Calculated properties

Calculations on Ba2IrO4(001) surface (I4/mmm) (13.1 Å thick film) with DFT (LDA) yield an average nearest-neighbor distance of 2.189 angstrom, a separation of the film's two opposite outermost atomic planes of 10.58 angstrom and a shortest interatomic distance d_min of 1.981 angstrom.
Calculations on CoNiCu(100) surface (Imm2) (6.1 Å thick film) with DFT-PBEsol yield an average nearest-neighbor distance of 2.368 angstrom, a separation of the film's two opposite outermost atomic planes of 4.929 angstrom and a shortest interatomic distance d_min of 2.282 angstrom.